Computed values

[BEEF-vdW on rev-vdW-DF2 geometries] bare Ag(111), ordered monolayer of the thiol C8H18S (R-SH → RS* + ½ H2, R = octyl), 3.97 molecules per nm², 2 per cell (remark: not checked against measurements): work function of the uncoated surface = 4.67 eV
[HSE06 hybrid DFT] diamond cubic Si, point defect Y_{i}, charge +2, spin 1/2, about C3v symmetry, nucleus: Si with 4 Si at 2.35 to 2.36 Å, 4.55 Å from the atom with the most spin, mean of 3 alike: net spin on the atom (in its Voronoi cell) = 0.005 electrons, net s spin on the atom (in its PAW sphere) = 0.002 electrons, net p spin on the atom (in its PAW sphere) = 0.001 electrons
[ωB97M-V//ωB97X-D3(BJ)] ion-pair dissociation of gaseous Cd(OH) into Cd⁺ and OH⁻ by electron impact (remark: not checked against measurements): thermochemical threshold energy at 0 K = 8.50 eV
[HSE06 on r2SCAN+rVV10 geometries] Y-doped tetragonal (P42/nmc) HfO2 with Y on 12.5% of cation sites and compensating vacancies on 3.12% of O sites, stress-free, Hf28Y4O62 SQS supercell, one configuration (remark: not checked against measurements; the tetragonal cell is distorted, and is tetragonal only on average): computed band gap (counting any defect levels) = 6.0 eV
[r2SCAN meta-GGA] amorphous multicomponent oxide with In, Ga and Zn cations in a mole ratio of 1:1:4, O atom (bonded to 1 In, 1 Ga and 1 Zn at 1.81 to 2.15 Å), non-defective cell, melt-quench realization 3 (remark: such values missed their lab check; a learned potential made the glass): quadrupole coupling C_Q of ¹⁷O = 4.75 MHz, field-gradient asymmetry η = 0.58
[transition-state theory on ωB97M-V//r2SCAN+rVV10] Si0.5Ge0.5(100)-2×1 capped with one F per dimer atom, etch step (*Ge)(*GeF)(*Si)SiF + HF(g) → (*Ge)(*Si)SiF2 + *GeHF (HF breaking the Si-Ge dimer bond), initial bond lengths at one Si site: Si–F 1.59 Å, Si–Si 2.36 Å, Si–Ge 2.39 and 2.47 Å, cell area 1.22 nm² (remark: r2SCAN+rVV10 missed its lab check on barriers; one random arrangement of the alloy): log10 of the rate of crossing the barrier in s⁻¹ (from the gas at 1 Torr, per free site, 25 °C) = -12.7, log10 of the rate of crossing the barrier in s⁻¹ (from the gas at 1 Torr, per free site, 250 °C) = -6.0, log10 of the rate of crossing the barrier in s⁻¹ (from the gas at 1 Torr, per free site, 600 °C) = -2.3, log10 of the rate constant of crossing the barrier in s⁻¹ (from the adsorbed state, 25 °C) = -9.9, log10 of the rate constant of crossing the barrier in s⁻¹ (from the adsorbed state, 250 °C) = -0.2, log10 of the rate constant of crossing the barrier in s⁻¹ (from the adsorbed state, 600 °C) = 5.0
[r2SCAN + Boltzmann transport with a constant mean free path] cubic Ni2TiSn (space group #225), r2SCAN lattice parameters and atomic positions (remark: not checked against measurements; the lattice has imaginary phonons at 295 K in one or more functionals): transverse orbital magnetoresistance Δρ/ρ (averaged over three axes, with field times mean free path at 100 T nm) = 0.56 %, transverse orbital magnetoresistance Δρ/ρ (averaged over three axes, with field times mean free path at 1000 T nm) = 35 %, longitudinal orbital magnetoresistance Δρ/ρ (averaged over three axes, with field times mean free path at 100 T nm) = 0.16 %, longitudinal orbital magnetoresistance Δρ/ρ (averaged over three axes, with field times mean free path at 1000 T nm) = 2.7 %
[transition-state theory on optB88-vdW//r2SCAN+rVV10] amorphous Al2O3 film surface with an areal OH density of 7.2/nm², reaction O-H* + MoCl5 → O-MoCl4* + HCl at a full inhibitor layer of hexanethiol (bound by HexSH + OH* → C6H13S* + H2O; 4.5 per nm²), surface cell area 1.11 nm², p = 10 Pa (remark: not checked against measurements; from a constrained structure, not a true saddle; one patch of a glass that a learned potential made; the slab has a lower form; with estimated vibrations): log10 of the rate constant of the reaction from the adsorbed state in s⁻¹ (400 °C) = -6.3
[r2SCAN+rVV10 with PBEsol's Born charges and ε∞] a (001) superlattice of rutile TiO2 and HfO2, 2 and 2 cation planes in turn, stress-free, space group I-4, the ideal rutile cell's axes a ≤ b, single domain at 0 K and fixed strain (remark: this method missed its lab check; functionals give different space groups; undoped rutile TiO2 comes out much too soft): mean static permittivity = 101, static permittivity normal to the layers = 53.9, static permittivity along a = 124, static permittivity along b = 124, static permittivity along c = 53.9
[rev-vdW-DF2] surface step CH3CH2OH* + Cl* → CH3CH2O* + HCl* on the (111) face of rhodium (remark: not checked against measurements): reaction energy (each species adsorbed separately) = 1.28 eV
[ωB97M-V//ωB97X-D3(BJ)] the gas-phase dissociative electron attachment e⁻ + LaCl2(NCO) → LaCl2 + NCO⁻ (remark: not checked against measurements): thermochemical threshold energy at 0 K = 1.82 eV
[r2SCAN meta-GGA] rock-salt ZrN, migration of the oxygen interstitial, path: the lowest for long-range travel (remark: not checked against measurements): lowest principal value of the saddle's elastic dipole less the ground state's orientation average (positive if it expands the crystal) = -18.7 eV, middle principal value of the saddle's elastic dipole less the ground state's orientation average (positive if it expands the crystal) = 12.7 eV, highest principal value of the saddle's elastic dipole less the ground state's orientation average (positive if it expands the crystal) = 22.5 eV
[r2SCAN+rVV10] low-cristobalite SiO2 (101) facet terminated by single silanols at 4.9/nm², N atom (in C8H23HfN4; bonded to H, N and Hf; accepting an H bond from O) of the adsorbed product of the step O-Hf(NEtMe)3* + Me2NNH2 → O-Hf(NEtMe)2(NHNMe2)* + HNEtMe (earlier: Hf(NEtMe)4 binds at O-H and loses NEtMe as HNEtMe), 0.61 nm⁻² coverage (remark: the product may have lower forms): bond length N-H = 1.02 Å, bond length N-N = 1.46 Å, bond length N-Hf = 2.14 Å, hydrogen-bond length from H to its acceptor (accepted from O) = 1.62 Å, height above the adsorbate-free surface's top heavy atom = 1.1 Å
[r2SCAN+rVV10] Ru(EtCp)2 adsorbed on hydroxylated bixbyite Y2O3(111), with 3.1 bridging OH per nm², not dissociated, surface concentration 0.52E14 cm-2 (remark: not checked against measurements): adsorption energy (negative if bound) = -1.19 eV
[r2SCAN on r2SCAN+rVV10 geometries] clean NiSi(010) (Pnma setting, b the shortest axis), O atom (bonded to H and C, and to Si of the surface; donating an H bond to O) of intact adsorbed hexafluoroacetylacetone (enol), 0.89 nm⁻² coverage (remark: the thin slab distorts; the surface is metastable, as it has a lower form): Bader charge of O (ground state) = -1.33 e, Bader charge of O (with the core hole, counting its charge) = -0.84 e, adsorbate's gain of Bader electrons with the core hole (which overstates the charge transfer) = 0.51
[optB88-vdW//r2SCAN+rVV10] OH-covered Cu2O(100) (5.6 bridging OH per nm²), a model for native Cu oxide, reaction C4H12NOSi* + H* → C4H13NOSi at a full inhibitor layer of bis(dimethylamino)dimethylsilane (bound by SiMe2(NMe2)2 + H* → SiC4H12N* + C2H7N; 1.4 per nm²), supercell area of 1.43 nm² (remark: r2SCAN+rVV10 missed its lab check on layers' densities and losses): reaction energy (to the adsorbed products) = 1.93 eV
[ωB97X-D3(BJ)] gaseous TaCl4(NEt2), name: tetrachloro(diethylamido)tantalum: largest Cl-Ta-N angle = 109 degrees
[ωB97M(2)//PBE0-D3(BJ)] gas-phase reaction InMeCl2 → InMeCl + Cl (remark: not checked against measurements): bond dissociation enthalpy at 298 K = 386.2 kJ/mol
[r2SCAN meta-GGA] monoclinic InGaZnO4 (space group #10), Va_{O}–Va_{O} complex, Ga and Zn ordered in rows, charge +2, on the O site with 1 Zn at 1.98 Å and 3 In at 2.15 to 2.17 Å, atom: In with 4 O at 2.16 to 2.30 Å, 2.0 Å from the defect (remark: the vacancy's electrons may be shared out unevenly): Bader charge of In (ground state) = 1.35 e, change in the Bader charge of In (from the perfect crystal) = -0.59 e
[transition-state theory on optB88-vdW//r2SCAN+rVV10] amorphous HfO2 film surface with an areal OH density of 6.7/nm², reaction O-H* + AlMe2(OiPr) → O-AlMe2* + iPrOH (AlMe2(OiPr) = isopropoxodimethylaluminium), surface cell area 1.19 nm², p = 10 Pa (remark: not checked against measurements; one patch of a glass that a learned potential made): Arrhenius activation energy of desorption of the gaseous product (250 °C) = 0.61 eV, log10 of the rate constant of desorption of the gaseous product in s⁻¹ (250 °C) = 12.2
[CCSD(T)//PBE0-D3(BJ)] gas-phase reaction TiCl4 + NH3 → TiCl3(NH2) + HCl (remark: not checked against measurements): reaction enthalpy at 298 K = 57.1 kJ/mol
[ωB97X-D3(BJ)] gaseous Ir(N2)⁺, triplet, cation of: (dinitrogen)iridium: Ir-N distance (center to ligand) = 1.951 Å
[r2SCAN ΔSCF on r2SCAN+rVV10 geometries] CoSi2(111) (bare, Si-Co-Si termination), Si atom (bonded to O and 3 C) of intact adsorbed SiMe3(OH), 0.91 nm⁻² coverage (remark: its lab check passed, but had no case like this; the hole is probably overscreened in this small cell): core-level Si 2p3/2 binding energy (from the Fermi level, calibrated to one measured line) = 101.68 eV, core-level Si 2p3/2 binding-energy shift (relative to the substrate's own line) = 2.29 eV, final-state (screening) part of the Si 2p3/2 shift (relative to the substrate's own line) = 1.90 eV
[rev-vdW-DF2] surface-bound C2H5 on the (0001) facet of ruthenium, A = 1.02 nm² (remark: at best metastable in rev-vdW-DF2; a forced packing, past saturation): work function (9.8 per nm²) = 3.60 eV, mean Bader charge per adsorbate (9.8 per nm²) = -0.26 e, work function (10.8 per nm²) = 3.82 eV, mean Bader charge per adsorbate (10.8 per nm²) = -0.25 e